DFT results

- lithium magnesium nitride (Li$_{6}$Mg$_{3}$N$_{4}$) (P3m1, #156): DFT (r2SCAN) density 2.12 g/cm3, formation energy with respect to competing phases 25 meV/atom, cohesion energy 3.25 eV/atom
- cesium sodium rhodium hydride (CsNaRhH$_{5}$) (Ama2, #40): DFT (r2SCAN) density 3.04 g/cm3, cohesion energy 2.69 eV/atom
- RbLiSe (P4/nmm): r²SCAN+rVV10 density 3.65 g/cm3, formation energy with respect to competing phases -52 meV/atom, cohesion energy 3.11 eV/atom
- zirconium iron silicide (ZrFeSi) (Pnma, #62): DFT (r2SCAN) density 6.29 g/cm3, formation energy with respect to competing phases -41 meV/atom, cohesion energy 5.71 eV/atom, D(E$_{F}$) 0.25 per eV per atom
- hafnium cobalt telluride (Hf$_{6}$CoTe$_{2}$) (P$\bar{6}$2m, #189): r²SCAN+rVV10 density 12.73 g/cm3, formation energy with respect to competing phases -14 meV/atom, cohesion energy 6.07 eV/atom, D(E$_{F}$) 0.49 per eV per atom
- Zr$_{5}$Co$_{3}$Ni intermetallic (I4mm, #107): DFT (r2SCAN) density 7.40 g/cm3, formation energy with respect to competing phases 36 meV/atom, cohesion energy 5.53 eV/atom, D(E$_{F}$) 0.70 per eV per atom
- ε-Au$_{3}$In: DFT (r2SCAN) density 15.92 g/cm3, formation energy with respect to competing phases -1 meV/atom, cohesion energy 3.28 eV/atom, D(E$_{F}$) 0.29 per eV per atom
- TcRuAl$_{2}$ intermetallic (P4/mmm, #123): DFT (PBEsol) density 7.73 g/cm3, D(E$_{F}$) 0.41 per eV per atom
- Li$_{3}$Pd$_{2}$ intermetallic (R$\bar{3}$m, #166): DFT (PBEsol) density 5.83 g/cm3, D(E$_{F}$) 0.22 per eV per atom
- LiPbPO4 (Cc): DFT (PBEsol) density 5.49 g/cm3
- PtGa$_{2}$ intermetallic (Cmce, #64): r²SCAN+rVV10 density 11.09 g/cm3, cohesion energy 4.62 eV/atom, D(E$_{F}$) 0.364 per eV per atom
- TaRhPt$_{2}$ intermetallic (Pmmn, #59): DFT (PBE) density 18.04 g/cm3, formation energy with respect to competing phases -18 meV/atom, cohesion energy 6.93 eV/atom, D(E$_{F}$) 0.36 per eV per atom